Task: estimate the r²SCAN result for LaVAl2 [P63/mmc].
Answer: largest atomic moment 2.55 μB, magnetisation 0.15 T and size of the spin polarisation at Fermi level 30 %

Q: What does HSE06+D3 give for Mn5S8 [F-43m] (remark: the magnetic order is undecided)?
A: The net moment is 1.46 μB/atom.

Q: What does PBEsol give for VAl3C3 [R3m]?
A: The shear modulus is 64 GPa and the Young's modulus is 170 GPa.

Task: estimate the PBEsol result for Ti4CoC4 [P4/nmm].
Answer: volume 10.1 Å³/atom